Fe2CoNi3 (P-3m1), (11-20) surface, 4.9 Å film
functional: HSE06
remark: doubtful: the cells may be in different spin or electronic states, so their differences needn't come from the stated change
magnetic moment: 1.8 μB/atom

orthorhombic ZrCoGa2 intermetallic (Cmcm), (001) face, 9.5 Å slab
functional: HSE06
calculated band gap: 0.0 eV

monoclinic cesium gallium selenide (CsGaSe2) (C2/c)
functional: r²SCAN
formation energy: -1.2 eV/atom

tetragonal Pt2Co3Ru3Al8 intermetallic (I4/mmm)
functional: PBEsol+DMFT
largest lasting moment of a d shell in the paramagnet: 0.068 μB
largest instantaneous moment of a d shell: 1.344 μB
mass enhancement of the quasiparticles: 1.158

tetragonal Bi2O2ClBr (P4mm)
functional: rev-vdW-DF2
remark: doubtful
hole mass (harmonic mean over directions): 1.521 m_e

orthorhombic Co4TaNbTi2Si4 (Pmm2)
functional: HSE06
calculated band gap: 0.0 eV

tetragonal ZrPdIn2 intermetallic (P4/mmm)
functional: HSE06
density of states within about 0.4 eV of the Fermi level: 0.357 states/eV per atom

tetragonal silver cadmium gallium oxide (AgCd2GaO4) (I-42m), substitutional N on the O site, 1 in every 16 substituted
functional: rMS-RPBEl
density of states within about 0.4 eV of the Fermi level: 0.285 states/eV per atom

TaBi6O12 (R-3), neutral He interstitial, 38-atom cell, from the pure elements
functional: r2SCAN+SOC
remark: doubtful: it includes the strain energy of another functional's geometry
formation energy: 0.3 eV

tetragonal TaMo4 intermetallic (I4/mmm), substitutional Nb on the Mo site (8-fold site), 1 in every 20 substituted
functional: GGA-PBEsol
remark: doubtful: the average over energy may be far from the value at the Fermi level itself, and can even change the other way
density of states within about 0.4 eV of the Fermi level: 0.478 states/eV per atom

V2NbTa2C5 (R3m), neutral V vacancy (site 1 of 2), 40-atom cell
functional: SCAN+rVV10
density of states within about 0.4 eV of the Fermi level: 0.357 states/eV per atom

monoclinic magnesium cadmium zinc oxide (Mg6CdZnO8) (C2/m), neutral F in an interstitial position, 32-atom supercell
functional: GGA-PBEsol
net spin moment of the cell: 1 μB
largest spin moment on one atom: 0.475 μB

tetragonal manganese germanide (Mn2Ge) (I4/mmm), (001) face, 6.1 Å slab
functional: r²SCAN
remark: doubtful: it includes the strain energy of another functional's geometry
surface energy: 1.1 J/m2

rhombohedral francium potassium chloride (FrKCl2) (R-3m), (11-20) face, 9.3 Å slab
functional: PBEsol+SOC
ionization potential: 5.6 eV

trigonal plutonium sesquioxide (P-3m1), neutral H in an interstitial position, supercell of 30 atoms, under oxygen-rich conditions
functional: r²SCAN
remark: doubtful: it includes the strain energy of another functional's geometry
formation energy: -0.1 eV

trigonal SnGe14C (P3m1)
functional: LDA
density of states within about 0.4 eV of the Fermi level: 0.091 states/eV per atom